Task: estimate the HSE06 hybrid DFT result for Br4ClInTl2 (I4mm) (remark: doubtful: it relaxed to a cell whose proportions differ from the given one's by over 8%).
Answer: calculated electronic band gap 3.97 eV

Q: What does PBE0 give for C18H10F3NO6S4 (P-1) (at a pressure of 3 GPa)?
A: The calculated electronic band gap is 2.37 eV.